DFT results

amorphous Al2O3 bearing F, in a rearranged configuration, recoil ejection of F from the surface, T = 0 K, cell area A = 1.11 nm², outward recoil ⊥ surface, outermost F bound to 1 surface Al by r²SCAN molecular dynamics (remark: not checked against measurements; a learned potential made the glass) => estimated outward kinetic energy of the ejected F atom after a recoil of 8.471 eV 0.17 eV, estimated outward kinetic energy of the ejected F atom after a recoil of 10.15 eV 2.26 eV